Calculated properties

crystal  symmetry  functional  remark  heat of formation [eV/atom]  expt.
WC-type MoN  P-6m2  RPA@PBEsol  doubtful: it includes the strain energy of another functional's geometry  -0.3  MoN (phase not stated): formation enthalpy = -70 kJ/mol
ordered In1.5Al0.5S3  R3  HSE06  -  -0.8  -
ZrInSn  Cmcm  PBEsol  -  -0.4  -
SrSnWO6  P312  HSE06  -  -2.3  -
Ir3PtSn8  Pm-3m  MACE-MPA-0 (machine-learned potential)  -  -0.3  -
RhNiAl2  Fm-3m  LDA  -  -0.9  -
Hf2Nb4CN5  P3m1  HSE06  doubtful: it includes the strain energy of another functional's geometry  -1.2  -
ordered Mg0.5Zn0.5S0.75Se0.25  P3m1  SCAN  -  -1.3  -